GeY2 [R-3m] | LDA | density of states within about 0.2 eV of the Fermi level: 1.204 states/eV per atom | mean Fermi velocity: 2.253 10⁵ m/s
dicobalt boride (Co2B) [I4/mcm], at 8 GPa | r2SCAN | lowest optical phonon at the zone centre (negative if imaginary): 168.4 cm⁻¹
GdInTm [P63/mmc] | PET-OMat-S (machine-learned potential) | elastic constant C44: 27.61 GPa | highest zone-centre vibration of the computed cell: 134.9 cm⁻¹ | energy of mixing from Tm2In and Gd2In in the P63/mmc structure: 11.06 meV/atom | Poisson's ratio (Hill average): 0.277 | longitudinal speed of sound in a polycrystal: 3.139 km/s | transverse speed of sound in a polycrystal: 1.744 km/s
BiLi2O6Ta [R3] | BLYP | hole mass (harmonic mean over directions): 2.175 m_e
ZrAl2 [P6/mmm], -1.5% uniaxial strain along [1-100] | SCAN | volume: 17.8 Å³ per atom
CoMo2Ti [Imm2] | r2SCAN | net moment: 0.40 μB per atom
PbZr3 [Cmcm] | r2SCAN | density of states within about 0.2 eV of the Fermi level: 0.726 states/eV per atom | shear modulus (Hill average): 36.01 GPa | Young's modulus (Hill average): 96.62 GPa | Poisson's ratio (Hill average): 0.342 | longitudinal speed of sound in a polycrystal: 4.139 km/s | transverse speed of sound in a polycrystal: 2.030 km/s
AlBa2In3O8 [P3] | PBEsol+D3(BJ) | hole mass (harmonic mean over directions): 0.814 m_e
Lu2MgO6Sn [R-3] | HSE06+BSE | refractive index at 589 nm with excitons: 2.037
IrMo3Pt2 [P4/mmm] | HSE06 | density of states within about 0.2 eV of the Fermi level: 0.506 states/eV per atom
Ge3Si5 [R3m] | GFN1-xTB (tight binding) | volume: 22.8 Å³ per atom
As5In6N [P31m], +0.5% biaxial strain in the (10-10) plane | r2SCAN | volume: 26.0 Å³ per atom
Co3Ni2Rh [P4/mmm] | PBEsol+DMFT | largest lasting moment of a d shell in the paramagnet: 1.315 μB | largest instantaneous moment of a d shell: 1.765 μB | mass enhancement of the quasiparticles: 2.740
CaN2Cl2 [C2/m], +0.8% biaxial strain in the (001) plane | HSE06+D3 | computed band gap: 7.21 eV
Li3O [P-31m] | PBEsol (remark: doubtful) | resistivity at 300 K: 44.1 μΩ cm
FeMn3Rh2 [P4/mmm] | LDA | net moment: 2.13 μB per atom
GaAl3N2P2 [P3m1], +3% biaxial strain in the (0001) plane | MACE-MPA-0 (machine-learned potential) | energy relative to the unstrained cell: 13.89 meV/atom | mean in-plane stress, positive in tension: 4.555 GPa
Hf3ZrV4Ge4 [I4mm] | r2SCAN | density of states within about 0.4 eV of the Fermi level: 0.431 states/eV per atom | highest zone-centre vibration of the computed cell: 321.1 cm⁻¹ | energy of mixing from HfVGe and ZrVGe in the P4/nmm structure: 0.668 meV/atom
AgCaCuSi2 [F222] | r2SCAN | volume: 17.6 Å³ per atom
Br4I2K2Te [I4/m], -3% biaxial strain in the (001) plane | r2SCAN | volume: 36.0 Å³ per atom
orthorhombic CsPbBr3 [Pnma], +1.6% uniaxial strain along [010] | r2SCAN | lowest optical phonon at the zone centre (negative if imaginary): 19.18 cm⁻¹ | mean electronic relative permittivity: 3.630 | long-wavelength refractive index (mean over directions): 1.905
silver tetrachloroaurate (AgAuCl4) [C2/c], -2% biaxial strain in the (001) plane | HSE06+D3(BJ) | computed band gap: 1.91 eV
MgSe3TeZn3 [Pmm2] | PET-OMAD-S (machine-learned potential) | energy of formation: -0.72 eV per atom
AsCuNa2 [Cmcm], +2% uniaxial strain along [001] | PBEsol | volume: 20.7 Å³ per atom